First-principles data

Task: estimate the DFT-PBEsol result for ordered Ti₀.₅Hf₀.₅Cr₂ (F4̄3m, #216).
Answer: VRH Poisson's ratio 0.344, aggregate compressional wave velocity VP 5.912 km s⁻¹, transverse sound velocity vt of the polycrystalline aggregate 2.886 km s⁻¹ and ΘD (elastic) 403.8 K

Task: estimate the PET-OMat-S (machine-learned potential) result for Mo1 Ti2 Zn1 (Fm3̄m, #225).
Answer: average volume per atom 15.7 A^3/atom

Q: What does DFT-HSE06 give for ordered RhAsSe₀.₇₅S₀.₂₅ (Cm, #8) (remark: doubtful: it includes the strain energy of another functional's geometry)?
A: The RhAsS–RhAsSe mixing energy (Pmn21 endmembers as reference) is 7.599 meV atom⁻¹.

Task: estimate the DFT-PBEsol result for Ga1 N1 Y3 (Pm3̄m, #221).
Answer: mean density of states in a window of roughly ±0.2 eV centred on EF 0.355 states/eV per atom, Voigt–Reuss–Hill shear modulus 71.15 GPa, polycrystalline Young's modulus (Hill) 171.3 GPa, elastic constant C11 208.7 GPa, elastic constant C12 40.39 GPa and elastic constant C44 63.60 GPa

Task: estimate the DFT-PBEsol result for As2 C1 Sr1 (R3̄m, #166) (remark: doubtful).
Answer: static k value 18.5

Task: estimate the AM05 result for Fe3 Hf1 Ru3 Si3 Zr2 (Imm2, #44).
Answer: formation energy from the elements -0.67 eV atom⁻¹

Task: estimate the B1WC result for aluminium niobate (F4̄3m, #216).
Answer: calculated min. direct gap 6.717 eV

Task: estimate the DFT-PBEsol result for Cd1 O1 Sc2 Zr1 (P4/mmm, #123).
Answer: elastic constant C33 248.2 GPa, elastic constant C44 67.72 GPa, isotropically averaged Drude plasma energy 3.582 eV, intraband plasma frequency ωp (E ∥ ab) 3.341 eV, c-axis Drude plasma frequency 4.022 eV and ⟨ρλ⟩ (orientational average) 15.77 10⁻¹⁶ Ω m²

Q: What does SevenNet-0+D3(BJ) (machine-learned potential) give for CdHgSe2 (Cm)?
A: The highest zone-center phonon frequency of the computed cell is 177.7 cm-1 and the CdSe–HgSe mixing energy (P63mc endmembers as reference) is 6.650 meV atom⁻¹.

Q: What does DFT-HSE06 give for SrGeN2 (I-42d)?
A: The effective mass of electrons is 0.29 mₑ.

Task: estimate the r2SCAN+rVV10 result for Al5 Cu1 (P4/mmm, #123) (remark: doubtful).
Answer: mean density of states in a window of roughly ±0.2 eV centred on EF 0.313 states/eV per atom

Q: What does PET-MAD-S 1.6 (machine-learned potential) give for Al2 As2 B1 P1 (P3m1, #156)?
A: The minimum optical phonon frequency ω_min at the Γ point (imaginary modes negative) is 72.46 cm-1, the lattice thermal conductivity at 300 K, averaged over x, y and z is 18.44 W/mK, the lattice contribution to the thermal conductivity normal to the c axis at 300 K is 16.80 W/mK, the c-axis component of the lattice thermal conductivity tensor at 300 K is 21.73 W/mK and the isotopically pure lattice thermal conductivity κ_pure at 300 K, averaged over x, y and z is 18.46 W/mK.